[GGA-PBEsol] one adsorbed manganese atom at a step with a triangular microfacet (B type) on the (0001) surface of ruthenium: d(Ru)_min at the bottom of the step = 2.45 Å, Bader charge at the step's foot = 0.50 e, Hirshfeld local magnetic moment magnitude at the bottom of the step = 3.72 Bohr magnetons
[rev-vdW-DF2] Cr monomer on bare RuAl(110): nearest-neighbor Ru distance at the lowest-energy site = 2.30 Å, elevation above the unadsorbed surface's outermost atom at the energetically lowest site = 1.75 Å, net Bader charge at the lowest-energy adsorption site = 0.35 e, abs(μ_spin) on the adatom (Hirshfeld, lowest site) = 2.91 Bohr magnetons